Au3Fe [No. 12] | SevenNet-0 (machine-learned potential) (remark: doubtful: it relaxed to a cell whose proportions differ from the given one's by over 8%) | bulk modulus 112 GPa
Y4As2Se3 [No. 187] | MACE-MPA-0+D3(BJ) (machine-learned potential) | bulk modulus 51 GPa
ordered Cs0.5Rb0.5Au [No. 225] | DFT-PBE | bulk modulus 11 GPa
ZrTaCN [P4/mmm] | DFT-PBEsol | bulk modulus 297 GPa